DFT results

- calcium zirconate (CaZrO3) (R3c, no. 161): r²SCAN mean on-site interatomic force constant (IFC) for Ca 130 N/m, mean on-site interatomic force constant (IFC) for Zr 365 N/m, mean on-site interatomic force constant (IFC) for O 177 N/m
- Ba2AlRuO6 (R-3m, no. 166), temperature: 600 K: r²SCAN frequency ω at which the normalized cumulative κL of 100 nm grains reaches 50% 69 cm-1, frequency ω at which the normalized cumulative κL of 100 nm grains reaches 90% 320 cm-1
- CeHf7O16 (P-1, no. 2), p-type carriers: r²SCAN + SOC absolute Seebeck coefficient S(T = 300 K) at doping level N = 1e+18 cm⁻³ 691 uV/K, absolute Seebeck coefficient S(T = 300 K) at doping level N = 1e+19 cm⁻³ 493 uV/K, absolute Seebeck coefficient S(T = 300 K) at doping level N = 1e+20 cm⁻³ 294 uV/K, absolute Seebeck coefficient S(T = 300 K) at doping level N = 1e+21 cm⁻³ 84 uV/K
- Sr3FeTiO7 (I4mm): r²SCAN+U nearest-neighbour Fe–O distance 1.92 angstrom, nearest-neighbour Ti–O distance 1.95 angstrom, nearest-neighbour Sr–O distance 2.47 angstrom
- As2TeSe2 (C2/m, no. 12): r²SCAN + SOC (remark: The undoped crystal's own electrons and holes change the coefficient by 10 μV/K or more up to 10¹⁸ per cm³ at 600 K and up to 10¹⁹ at 900 K, and the second set's often at heavier doping and lower temperature too. Those values, of which some even have their sign reversed, hang on the gap, and on giving electrons and holes the same relaxation time. r2SCAN usually makes a gap too narrow. HSE06 gives these bands a gap of 0.91 eV) intrinsic charge-carrier density (ni, 600 K) 9.8e+16 cm^-3, intrinsic charge-carrier density (ni, 900 K) 2e+18 cm^-3
- HgZnS2 (Pmc21, no. 26): r²SCAN (remark: signs depend on the cell's orientation) electronic contribution to the Pockels coefficient r33 -3.15 pm/V, electronic contribution to the Pockels coefficient r23 1.78 pm/V, electronic contribution to the Pockels coefficient r51 1.14 pm/V, electronic contribution to the Pockels coefficient r42 1.75 pm/V, electronic contribution to the Pockels coefficient r13 1.19 pm/V
- Na2MnGeO4 (Pc): r²SCAN+U and HSE06 ε∞ 2.75, ionic permittivity 3.08, RI 1.66, optical anisotropy Δn 0.025, optical reflectivity at photon energies below Eg 0.061, electronic polarisability 9.74 Å³ per formula unit
- Mg3InGaO6 (R3m, no. 160), temperature: 600 K: r²SCAN frequency ω at which the normalized cumulative κL of 100 nm grains reaches 50% 132 cm-1, frequency ω at which the normalized cumulative κL of 100 nm grains reaches 90% 326 cm-1
- Sr4Ta2O9 (P63/m, no. 176), free carriers (electrons): HSE06 + SOC absolute Seebeck coefficient S(T = 600 K) at doping level N = 1e+18 cm⁻³ -571 uV/K, absolute Seebeck coefficient S(T = 600 K) at doping level N = 1e+19 cm⁻³ -374 uV/K, absolute Seebeck coefficient S(T = 600 K) at doping level N = 1e+20 cm⁻³ -190 uV/K, absolute Seebeck coefficient S(T = 600 K) at doping level N = 1e+21 cm⁻³ -64 uV/K
- rhodium vanadate (RhVO4) (Cmcm, no. 63): r²SCAN one-dimensional rms displacement of Rh atoms at 0 K 0.030 angstrom, one-dimensional rms displacement of V atoms at 0 K 0.036 angstrom, one-dimensional rms displacement of O atoms at 0 K 0.055 angstrom
- Rb2Li5B7O14 (Ama2, no. 40): HSE06 ε∞ 2.40, RI 1.55, optical anisotropy Δn 0.023, optical reflectivity at photon energies below Eg 0.046, electronic polarisability 23.2 Å³ per formula unit
- Mg2MnF6 (P-31m, no. 162): r²SCAN+U Mg-projected mean phonon frequency 357 cm-1, Mn-projected mean phonon frequency 194 cm-1, F-projected mean phonon frequency 301 cm-1